First-principles data

crystal, symmetry, functional, remark, result
SnMgN2, P-4m2, PET-OMat-S (machine-learned potential), -, B0 121 GPa
In2TeS, Fmmm, DFT-PBEsol, without LO-TO splitting, ω_max(Γ) 299 cm-1